Calculated properties

ZrSSe [P2/m], 2D form, 3 layers | r2SCAN+rVV10 | energy of cleavage: 0.31 J m-2